Calculated properties

| compound | space group | case | theory | remark | result |
|---|---|---|---|---|---|
| zircon-type ThGeO4 | - | temperature: 600 K | r2SCAN | - | κ_L,a 5.2 W m⁻¹ K⁻¹; κ_ph ∥ b 5.2 W m⁻¹ K⁻¹; LTC along the c-axis 6.0 W m⁻¹ K⁻¹ |
| NiSnB2O6 | R-3 | temperature: 600 K | r2SCAN+U | - | κ_L,a 8.6 W m⁻¹ K⁻¹; κ_ph ∥ b 8.6 W m⁻¹ K⁻¹; LTC along the c-axis 6.8 W m⁻¹ K⁻¹ |
| As2O5 | P41212 | at 300 K | r2SCAN | - | κ_L,a 3.3 W m⁻¹ K⁻¹; κ_ph ∥ b 3.3 W m⁻¹ K⁻¹; LTC along the c-axis 8.6 W m⁻¹ K⁻¹ |
| Ta2ThO7 | C2/m | temperature: 300 K | r2SCAN | - | κ_L,a 1.9 W m⁻¹ K⁻¹; κ_ph ∥ b 4.6 W m⁻¹ K⁻¹; LTC along the c-axis 2.4 W m⁻¹ K⁻¹ |
| GaInZnO4 | Cmcm | temperature: 600 K | r2SCAN | - | κ_L,a 7.6 W m⁻¹ K⁻¹; κ_ph ∥ b 7.4 W m⁻¹ K⁻¹; LTC along the c-axis 11 W m⁻¹ K⁻¹ |
| FeEuTeO6 | P-31c | temperature: 600 K | r2SCAN+U | - | lattice thermal conductivity 3.0 W m⁻¹ K⁻¹; k_L (no isotope scattering) 3.1 W m⁻¹ K⁻¹; lattice thermal conductivity at a grain size of 100 nm 2.6 W m⁻¹ K⁻¹; phonon thermal diffusivity 1.0 mm²/s; volumetric heat capacity at constant volume 2.97 MJ/(m³ K); heat-capacity-weighted anharmonic phonon linewidth as a percentage of frequency 3.1 |
| Sn3IrS8 | C2/m | at 600 K | r2SCAN+rVV10 | metallic, and in good metals electrons carry most of the heat; the lattice part leaves out scattering by electrons, so may be too high | κ_L,a 6.1 W m⁻¹ K⁻¹; κ_ph ∥ b 5.9 W m⁻¹ K⁻¹; LTC along the c-axis 3.9 W m⁻¹ K⁻¹ |
| VMgF4 | Cmmm | temperature: 300 K | r2SCAN+U | - | lattice thermal conductivity 17 W m⁻¹ K⁻¹; k_L (no isotope scattering) 17 W m⁻¹ K⁻¹; lattice thermal conductivity at a grain size of 100 nm 13 W m⁻¹ K⁻¹; phonon thermal diffusivity 5.7 mm²/s; volumetric heat capacity at constant volume 2.92 MJ/(m³ K); heat-capacity-weighted anharmonic phonon linewidth as a percentage of frequency 1.4 |